First-principles data

VMn2Ca2O8 in C2 | HSE06 | density 4.065 g/cm³ | mean distance to the nearest neighbour 1.926 Å | lattice constant a 11.04 Å | lattice constant b 5.951 Å | lattice constant c 4.894 Å | β of the conventional cell 110.3 °
V3TaSe10 in Pm | HSE06+D3 | density 4.384 g/cm³ | mean distance to the nearest neighbour 2.270 Å | lattice constant b 4.524 Å | lattice constant c 14.67 Å | β of the conventional cell 89.84 ° | mean distance from V to its 5 nearest neighbours 2.383 Å
Ga2Ni4VZr in P4/mmm | r2SCAN | density 8.304 g/cm³ | mean distance to the nearest neighbour 2.516 Å | mean distance from V to its 8 nearest neighbours 2.469 Å | mean distance from Zr to its 8 nearest neighbours 2.658 Å
SnAg2FCl5 in I4mm | PBEsol | density 3.242 g/cm³ | mean distance to the nearest neighbour 2.377 Å | lattice constant a 7.337 Å | lattice constant c 10.10 Å | mean distance from Ag to its 12 nearest neighbours 3.642 Å
BaZn2Al4Ga in Immm | r2SCAN | density 4.620 g/cm³ | mean distance to the nearest neighbour 2.639 Å | lattice constant a 4.351 Å | lattice constant b 7.314 Å | lattice constant c 10.07 Å | mean distance from Al to its 2 nearest neighbours 2.619 Å
Al3Ti9C2N in P-3m1 | r2SCAN | density 4.251 g/cm³ | mean distance to the nearest neighbour 2.244 Å | lattice constant a 5.871 Å | lattice constant c 7.192 Å | mean distance from N to its 6 nearest neighbours 2.065 Å | mean distance from C to its 6 nearest neighbours 2.082 Å
WMoP2O8F2 in P-1 | PBEsol | density 4.485 g/cm³ | mean distance to the nearest neighbour 1.660 Å | mean distance from W to its 6 nearest neighbours 1.963 Å | mean distance from Mo to its 6 nearest neighbours 2.024 Å
In6Au3Ba3SiGe2 in Fmm2 | r2SCAN | density 8.037 g/cm³ | mean distance to the nearest neighbour 2.840 Å | lattice constant a 6.633 Å | lattice constant b 19.89 Å | lattice constant c 11.68 Å | mean distance from Ge to its nearest neighbour 2.570 Å